Calculated properties

With r²SCAN, we obtain for CrS [P63/mmc] an E_form of -0.87 eV atom⁻¹. Experiment gives CrS (phase not stated) a formation enthalpy of -155.7 kJ/mol (298 K). With r²SCAN, we obtain for orthorhombic YMn4Fe8 [Fmm2] an E_form of 0.03 eV atom⁻¹. Calculations on rhombohedral Pb5(PO4)2(P2O7) [R-3m] with r²SCANh yield an E_form of -2.02 eV atom⁻¹. Calculations on orthorhombic InRuO4 [Pbcn] with r²SCAN yield an E_form of -1.37 eV atom⁻¹. With r²SCAN, we obtain for orthorhombic BaCa2O3 [Pmma] an E_form of -2.97 eV atom⁻¹. Calculations on TiNbMn2Ge2 [P-62m] with r²SCAN yield an E_form of -0.51 eV atom⁻¹. With r²SCAN+U+rVV10, we obtain for monoclinic Zn2MnSnO6 [C2] an E_form of -1.80 eV atom⁻¹. Calculations on orthorhombic La3Si3Sb [Cmcm] with r²SCAN yield an E_form of -0.90 eV atom⁻¹.